CaSeO4 (calcium selenate) [Cmce], S substitutional on O (SO) (site 1 of 3), 1/16 substitution; SevenNet-0 (machine-learned potential); substitution energy 2.28 eV
Au-Ag-Ga compound Au5Ag6Ga [Immm]; HISS; electronic density of states near the Fermi level (within about 0.4 eV) 0.215 states/eV per atom
Hf-Pd-Ga compound HfPd3Ga2 [P-3m1], neutral Ga vacancy (VGa) (next to 3 Ga, 3 Hf and 8 Pd), supercell size: 36 atoms; rMS-RPBEl; electronic density of states near the Fermi level (within about 0.4 eV) 0.434 states/eV per atom
barium manganese tungsten oxide Ba3Mn2WO9 [P-3m1]; r2SCAN+rVV10; maximum local spin moment 3.564 Bohr magnetons